With PET-OMat-S (machine-learned potential), we obtain for tetragonal CrRePt$_6$ (P4/mmm) (remark: without LO-TO splitting) a maximum zone-center phonon frequency (no LO-TO splitting) of 203 1/cm.
Calculations on rhombohedral ordered Ga$_{0.2}$Sc$_{0.8}$N (R-3m) with PET-OMat-S (machine-learned potential) (remark: without LO-TO splitting) yield a maximum zone-center phonon frequency (no LO-TO splitting) of 652 1/cm.